DFT results

amorphous In-Ga-Zn oxide (In:Ga:Zn = 10:1:1), O atom (bonded to 4 In; 3.44 Å from the defect) at interstitial H (charge -1; as a hydroxyl; nearest metals Zn at 2.5 Å, In at 2.6 Å, In at 2.7 Å, In at 3.4 Å and In at 3.6 Å); HSE06 on r2SCAN geometries (remark: such values missed their lab check; a learned potential made the glass; it may ionize in a larger cell; metals trap two of the electrons, and in HSE06 such forms are almost never as stable as charge +1; includes a lasting rearrangement of the glass); nuclear quadrupole coupling constant C_Q of ¹⁷O -1.44 MHz